First-principles data

Crystal, Case, Theory, Remark, "Removal energy (at the easiest site found, with any ligands taken from the surface) [eV]"
"slab of AlN(0001) passivated with NH2 on ¾ of its uppermost Al atoms and NH3 on the remaining ¼, at an added HCl coverage of 4.0 per nm²", "removal of one surface atom as NH3(g), 1.00 nm² surface cell", HSE06//r2SCAN+rVV10, not checked against measurements; an upper bound; the polar slab has an unscreened field, 0.33